First-principles data

According to r2SCAN+rVV10, cubic Ca$_{3}$YSe$_{3}$I (Pm$\bar{3}$m, no. 221) has a shear modulus of 35 GPa and a Young's modulus of 88 GPa.
At the BSE on r2SCAN level, rhombohedral Mg$_{3}$Si(BO$_{3}$)$_{2}$(CO$_{3}$)$_{2}$ (R$\bar{3}$, no. 148) shows a linear dichroism of the B K edge of 29.30 Mb.
At the r²SCAN level, rhombohedral NiF3 (R-3c) shows a net moment of 0.25 μB per atom.
According to Ziman's formula (on r2SCAN's electron-phonon coupling, with PBEsol's spin-orbit correction), cubic Y$_{2}$NiIr (Fm$\bar{3}$m, no. 225) (spin-orbit: if heavy) has a rise of the phonon-limited resistivity with temperature at 300 K in r2SCAN, with any correction for spin-orbit coupling of 0.349 % per K.
According to TASK, Ag4SO4 (I-42m) has a calculated excess of the least direct gap over the band gap in TASK of 0.02 eV.
At the r²SCAN level, Si14CP12H4 (Cm) shows an electronic permittivity of 6.90, a lowest optical vibration at Γ of 16 cm⁻¹, a highest vibration at Γ, with the longitudinal shift of 3154 cm⁻¹ and a polar coupling factor 1/ε∞ − 1/ε0 of 0.0124.
At the SCAN level, tetragonal KTaN$_{2}$ (I$\bar{4}$2d, no. 122) shows a density of 5.69 g/cm³.
According to r²SCAN, orthorhombic MgZnNBr (Pna2$_{1}$, no. 33) has a volume of 19.1 Å³ per atom.
According to Boltzmann equation in r2SCAN, with Al's mass set to 10.8, tetragonal aluminum tantalate (AlTaO$_{4}$) (I4$_{1}$md, no. 109) (temperature: 300, mass of: Al, mass: 10.8) has a mean lattice thermal conductivity at 300 K by the Boltzmann equation in r2SCAN, with one element's mass changed of 12.62 W/(m K), a lattice thermal conductivity in its best direction at 300 K by the Boltzmann equation in r2SCAN, with one element's mass changed of 12.97 W/(m K), a lattice thermal conductivity in its worst direction at 300 K by the Boltzmann equation in r2SCAN, with one element's mass changed of 11.93 W/(m K), a ratio of the best direction's lattice thermal conductivity to the worst's at 300 K by the Boltzmann equation in r2SCAN, with one element's mass changed of 1.09, a mean lattice thermal conductivity with one isotope of each element at 300 K by the Boltzmann equation in r2SCAN, with one element's mass changed of 12.63 W/(m K) and a mean width of the phonons, as a share of their frequency, at 300 K by the Boltzmann equation in r2SCAN, with one element's mass changed of 1.90 %.
At the r²SCAN level, tetragonal CaLaInO$_{2}$ (I4mm, no. 107) shows a least plasma energy over polarisations of 1.91 eV, a ratio of the second-greatest to the greatest of the three principal plasma energies of 1, a share of sunlight that a flat surface absorbs of 49 %, a transmittance of daylight through a film 10 nm thick of 93 %, a plasmonic quality −ε1/ε2 at 633 nm of 1.67 and a reflectance at 633 nm of 59 %.
At the r2SCAN+rVV10 level, a (112)-oriented surface of orthorhombic Nd$_{2}$BiO$_{2}$ (Cmce, no. 64) shows a surface energy of 1.05 J/m².
According to r²SCAN, rhombohedral Sc$_{2}$NF$_{3}$ (R$\bar{3}$m, no. 166) has a shear modulus of 40 GPa and a Young's modulus of 110 GPa.